Simulation summary

Task: estimate the SCAN result for AlMn$_6$BSb in P-6, no. 174 (in the ferromagnetic phase).
Answer: mean density of states in a window of roughly ±0.2 eV centred on E$_F$ 0.584 states/eV per atom, spin polarization P close to the Fermi level -25.24 % and maximum local spin moment 3.174 μ_B

Q: What does r2SCAN give for In$_4$NPAs$_2$ in R3m, no. 160?
A: The mean density of states in a window of roughly ±0.2 eV centred on E$_F$ is 0.074 states/eV per atom.

Q: What does PBE give for ε-SnCu$_3$ in Pmmn, no. 59?
A: The mean density of states in a window of roughly ±0.2 eV centred on E$_F$ is 0.269 states/eV per atom.

Task: estimate the PBEsol result for OsNbLi$_2$O$_6$ in R3, no. 146.
Answer: mean density of states in a window of roughly ±0.2 eV centred on E$_F$ 0.439 states/eV per atom, spin polarization P close to the Fermi level 43.71 % and maximum local spin moment 0.841 μ_B

Task: estimate the LDA result for GaInNAs in R3m, no. 160 (+1% isotropic strain within the (11-20) plane).
Answer: mean density of states in a window of roughly ±0.2 eV centred on E$_F$ 0.324 states/eV per atom and mean biaxial stress (tension positive) 1.159 GPa

Q: What does PBEsol give for VTa$_2$N$_3$ in Immm, no. 71?
A: The mean density of states in a window of roughly ±0.2 eV centred on E$_F$ is 0.571 states/eV per atom, the spin polarization P close to the Fermi level is 13.19 % and the maximum local spin moment is 0.844 μ_B.

Task: estimate the WC result for cubic perovskite SrNbO3 in Pm-3m.
Answer: mean density of states in a window of roughly ±0.2 eV centred on E$_F$ 0.236 states/eV per atom

Q: What does PBE give for ordered Hf$_{0.5}$Ti$_{0.5}$N in P4/mmm, no. 123?
A: The mean density of states in a window of roughly ±0.2 eV centred on E$_F$ is 0.415 states/eV per atom, the mean Fermi velocity ⟨v$_F$⟩ is 7.323 10⁵ m/s, the G$_H$ is 171.0 GPa, the polycrystalline Young's modulus (Hill) is 423.3 GPa, the elastic tensor component C$_{11}$ is 493.1 GPa and the elastic tensor component C$_{12}$ is 201.4 GPa.

Task: estimate the r2SCAN result for Sn$_2$CuAg$_5$ in Pmm2, no. 25 (under uniaxial strain of -0.5% in the [010] direction).
Answer: mean density of states in a window of roughly ±0.2 eV centred on E$_F$ 0.262 states/eV per atom, E$_{strained}$ − E$_{unstrained}$ 0.113 meV/atom and σ (uniaxial, tension positive) -0.384 GPa

Q: What does PBEsol give for MoHfN$_2$ in P-6m2, no. 187 (shear strain of +0.75% between the [11-20] and [0001] directions)?
A: The mean density of states in a window of roughly ±0.2 eV centred on E$_F$ is 0.278 states/eV per atom, the mean Fermi velocity ⟨v$_F$⟩ is 2.502 10⁵ m/s, the E$_{strained}$ − E$_{unstrained}$ is 0.373 meV/atom and the shear stress component is 1.468 GPa.

Task: estimate the PBE+D3 result for Bi$_3$As$_5$ in R3m, no. 160 (pressure: 3 GPa) (remark: doubtful).
Answer: mean density of states in a window of roughly ±0.2 eV centred on E$_F$ 0.073 states/eV per atom

Q: What does PBEsol give for TaSiC$_2$ in P3m1, no. 156?
A: The mean density of states in a window of roughly ±0.2 eV centred on E$_F$ is 0.484 states/eV per atom and the mean Fermi velocity ⟨v$_F$⟩ is 3.347 10⁵ m/s.

Q: What does r2SCAN give for NiPtRu$_2$Si$_4$ in Pm, no. 6?
A: The mean density of states in a window of roughly ±0.2 eV centred on E$_F$ is 0.170 states/eV per atom.

Q: What does PBEsol give for a nanosheet of ordered PtS$_{0.5}$Te$_{0.5}$ (uniaxial strain of +1% parallel to the shortest primitive vector, no Poisson relaxation)?
A: The mean density of states in a window of roughly ±0.2 eV centred on E$_F$ is 0.561 states/eV per atom, the E$_{strained}$ − E$_{unstrained}$ is 0.410 meV/atom and the σ$_{2D}$ (uniaxial, tensile positive) is 0.643 N/m.

Q: What does optB88-vdW give for 1T-PtSe2 in P-3m1 (-3% biaxial strain in the (0001) plane, other dimensions held) (remark: doubtful: it relaxed to a cell whose proportions differ from the given one's by over 8%)?
A: The mean density of states in a window of roughly ±0.2 eV centred on E$_F$ is 0.163 states/eV per atom, the mean Fermi velocity ⟨v$_F$⟩ is 3.491 10⁵ m/s, the E$_{strained}$ − E$_{unstrained}$ is 27.41 meV/atom and the mean biaxial stress (tension positive) is -7.008 GPa.

Task: estimate the r2SCAN result for Pt$_3$ZrSi$_2$Ge$_2$ in Pm, no. 6.
Answer: mean density of states in a window of roughly ±0.2 eV centred on E$_F$ 0.444 states/eV per atom

Task: estimate the LDA result for PtIn2 in I4/mcm.
Answer: mean density of states in a window of roughly ±0.2 eV centred on E$_F$ 0.376 states/eV per atom

Task: estimate the PBEsol result for Cu$_3$Ni in C2/m, no. 12 (+1.5% isotropic strain within the (001) plane).
Answer: mean density of states in a window of roughly ±0.2 eV centred on E$_F$ 0.521 states/eV per atom, E$_{strained}$ − E$_{unstrained}$ 2.877 meV/atom and mean biaxial stress (tension positive) 2.874 GPa

Task: estimate the PBE+D4 result for β-gold monoselenide (input structure: variant 1 in space group C2/m).
Answer: mean density of states in a window of roughly ±0.2 eV centred on E$_F$ 0.204 states/eV per atom

Q: What does r2SCAN+D3(BJ)-ATM give for NbSiO$_4$ in Cmmm, no. 65?
A: The mean density of states in a window of roughly ±0.2 eV centred on E$_F$ is 0.188 states/eV per atom, the G$_H$ is 171.3 GPa and the polycrystalline Young's modulus (Hill) is 430.4 GPa.

Task: estimate the WC result for CuZnSi in P-62m, no. 189 (with the lattice vectors of ScCuSi).
Answer: mean density of states in a window of roughly ±0.2 eV centred on E$_F$ 0.414 states/eV per atom

Task: estimate the r2SCAN result for CoPdOS in R3m, no. 160 (remark: doubtful).
Answer: mean density of states in a window of roughly ±0.2 eV centred on E$_F$ 0.229 states/eV per atom

Q: What does LDA give for NbWS4 in P-6m2 (+1% biaxial strain in the (0001) plane)?
A: The mean density of states in a window of roughly ±0.2 eV centred on E$_F$ is 0.423 states/eV per atom, the E$_{strained}$ − E$_{unstrained}$ is 2.921 meV/atom and the mean biaxial stress (tension positive) is 2.741 GPa.

Task: estimate the WC result for epsilon-ditungsten carbide (-0.75% isotropic strain within the (0001) plane).
Answer: mean density of states in a window of roughly ±0.2 eV centred on E$_F$ 0.584 states/eV per atom